DFT results

When Cl substituting for one Al atom at a depth of 2.9 Å in Al-terminated NiAl(100) is calculated with rev-vdW-DF2 (remark: run without spin, though it may be magnetic), the height h of Cl above the top atoms of the bare surface is -3.24 Å, the off-center displacement of Cl is 0.39 Å, the Cl–Ni NN distance is 2.38 Å, the Cl–Al NN distance is 2.59 Å, the net Bader charge of Cl is -0.72 e and the maximum atomic displacement d_max in the host is 0.42 Å.
We ran rev-vdW-DF2 on atomic Cl on the Ni/Si-terminated NiSi(010) surface (axes b < a < c, 1.7 Cl atoms/nm², most stable site) and found that its height h of Cl above the top atoms of the bare surface is 2.03 Å, its Cl–Si NN distance is 2.12 Å and its net Bader charge of Cl is -0.73 e.